DFT results

Calculations on a Zn atom (bonded to 4 O; 3.49 Å from the defect) at interstitial H (charge +1; as a hydroxyl; nearest metals Ga at 2.4 Å, Zn at 2.5 Å, Ga at 2.7 Å, Ga at 3.4 Å and Zn at 3.5 Å) in amorphous InGaZnO4 with a low mass density of 5.24 g cm⁻³ with HSE06 on r²SCAN geometries (remark: such values missed their lab check; a learned potential made the glass) yield a ⁶⁷Zn NMR quadrupolar coupling parameter C_Q of -29.2 MHz.